Computed values

* MgAgInSe3(010) (Cm), d_slab = 8.5 Å: PBEsol ionization energy 5.74 eV